DFT results

SnCrNa2Br6 in P1, No. 1 was studied in r2SCAN+U+rVV10, where its spacing between the uppermost valence band and the next one of like spin equals 0.84 eV.